First-principles data

- Q³ α-cristobalite SiO2(101) surface (4.9 SiOH nm⁻²), band of the Hf-Cl stretch of Cl bonded to Hf (one mode per cell) at the reacting site after the step Zn-O-H* + HfCl4 → Zn-O-HfCl3* + HCl (earlier: ZnMe2 binds at O-H and loses Me as CH4, then H2O replaces the grafted group's Me with OH, releasing CH4), 1.6 nm² cell: r2SCAN+rVV10 (remark: such values missed their lab check in r2SCAN+rVV10; the product may have lower forms; less sure, as it couples to atoms that were held) harmonic vibrational frequency 342 cm^-1